GGA-PBE gives a (11-20)-oriented surface of hexagonal CoCu in P-6m2 (6.1 Å slab) an E_vac − EF of 3.90 eV.
GGA-PBE predicts that a (0 0 1)-oriented surface of alpha-strontium disilicide (9.7 Å slab) has an E_vac − EF of 3.20 eV.
GGA-PBE gives the (110) surface of Fe2PtPd in Pmmm (8.7 Å film) an E_vac − EF of 4.89 eV.
GGA-PBEsol predicts that a (1 0 0)-oriented surface of monoclinic ordered Hf0.5Zr0.5Au2 in C2/m (4.4 Å slab) has an E_vac − EF of 5.06 eV.
DFT-LDA gives a (0 0 1)-oriented surface of orthorhombic ZrVP in Pnma (3.9 Å slab) an E_vac − EF of 3.61 eV.
GGA-PBE predicts that a (0 1 0)-oriented surface of orthorhombic WIrO4 in Cmmm (13.5 Å slab) has an E_vac − EF of 4.90 eV.
r2SCAN+rVV10 predicts that a (1 1 0)-oriented surface of tetragonal ordered Ta0.5Nb0.5Ru in P4/mmm (10.7 Å slab) has an E_vac − EF of 4.70 eV.
GGA-PBE gives a (0 1 0)-oriented surface of monoclinic ordered Ge2.5Si1.5C in Cm (5.5 Å slab) an E_vac − EF of 4.58 eV.